Calculated properties

With r2SCAN meta-GGA, we obtain for GaAg3La4 (P4/mmm) a calculated band gap of 0.00 eV. With HSE06 hybrid DFT, we obtain for Sr2GdIrO6 (C2/m) a calculated band gap of 0.77 eV. Calculations on CuCsAs (C2/m) with HSE06 hybrid DFT yield a calculated band gap of 0.00 eV. Calculations on Sr2FeAlO6 (Fm-3m) with HSE06 hybrid DFT yield a calculated band gap of 0.75 eV. With HSE06 hybrid DFT, we obtain for PrCsP4O12 (P2_1) (remark: 4f levels left out) a calculated band gap of 7.15 eV. With HSE06 hybrid DFT, we obtain for KRbTe5 (Cm) a calculated band gap of 0.68 eV. Calculations on TaMoAs4 (Cm) with r2SCAN meta-GGA yield a calculated band gap of 0.00 eV. With HSE06 hybrid DFT, we obtain for CeSe2O6 (P2_1/c) a calculated band gap of 2.63 eV. Calculations on germanous chloride (GeCl2) (C2/c) with HSE06 hybrid DFT yield a calculated band gap of 2.96 eV. With r2SCAN+rVV10, we obtain for Be2CuCl6 (C2/c) a calculated band gap of 1.24 eV. Calculations on PuLi2F6 (P-31m) with r2SCAN+U yield a calculated band gap of 2.16 eV. With HSE06 hybrid DFT, we obtain for SnFeW (F-43m) a calculated band gap of 0.87 eV. Calculations on CsNpBr6 (R-3m) with r2SCAN+rVV10 yield a calculated band gap of 0.68 eV. With HSE06 hybrid DFT, we obtain for PuHSe (P-6m2) a calculated band gap of 1.25 eV. With HSE06 hybrid DFT, we obtain for MnCuRbBr6 (C2) a calculated band gap of 1.30 eV. Calculations on Ag8BSe6 (Pmn2_1) with HSE06 hybrid DFT yield a calculated band gap of 0.00 eV. With HSE06 hybrid DFT, we obtain for PbCaTeO6 (P312) a calculated band gap of 3.37 eV. With HSE06 hybrid DFT, we obtain for PaIn2LiS6 (R3) a calculated band gap of 2.64 eV. Calculations on ScZrSe3 (P-6c2) with HSE06 hybrid DFT yield a calculated band gap of 0.00 eV. With r2SCAN+rVV10, we obtain for ThTlLiSe3 (Cmcm) a calculated band gap of 2.36 eV. Calculations on SmLiFr2I6 (Fm-3m) with HSE06 hybrid DFT (remark: 4f levels left out) yield a calculated band gap of 3.93 eV. In experiments on Ca5SiO12P2 (Pnma), the optical gap is 5.16 eV (powder, diffuse reflectance). With HSE06 hybrid DFT, we obtain for Ca5SiO12P2 (P2_12_12_1) a calculated band gap of 6.63 eV. With r2SCAN meta-GGA, we obtain for ordered Mg0.5Zn0.5In (R3m) a calculated band gap of 0.00 eV. Calculations on NpTlSe2Cl (P2_1/m) with HSE06 hybrid DFT yield a calculated band gap of 1.81 eV. With HSE06 hybrid DFT, we obtain for Pa3AcRb4O12 (Im-3m) a calculated band gap of 0.00 eV. Calculations on V5KS8 (Cm) with HSE06 hybrid DFT yield a calculated band gap of 1.37 eV. Calculations on TiPaKO5 (C2/c) with HSE06 hybrid DFT yield a calculated band gap of 5.21 eV. Calculations on Ru6TaTi5 (Immm) with r2SCAN meta-GGA yield a calculated band gap of 0.00 eV. With HSE06 hybrid DFT, we obtain for PtIrYSi2 (P4/nmm) a calculated band gap of 0.00 eV. Calculations on Li4Ba2InSb3 (P-4m2) with HSE06 hybrid DFT yield a calculated band gap of 0.00 eV. With r2SCAN meta-GGA, we obtain for ZnThPN (R-3m) a calculated band gap of 1.34 eV. Calculations on CoGa2TiO6 (R3) with HSE06 hybrid DFT yield a calculated band gap of 3.78 eV.